When monoclinic Sr3Zn6Al3Si2Ge [C2] is calculated with DFT (r2SCAN), the mean atomic volume is 20 Å^3/atom.
When rhombohedral Sn6B3O9Br2Cl [R3] is calculated with SevenNet-0 (machine-learned potential), the mean atomic volume is 20 Å^3/atom.